Simulation summary

compound	symmetry	functional	remark	ω_max(Γ) [cm^-1]
Mn-Fe-Pt-Al compound MnFePtAl	F-43m, no. 216	MACE-MPA-0 (machine-learned potential)	without LO-TO splitting	303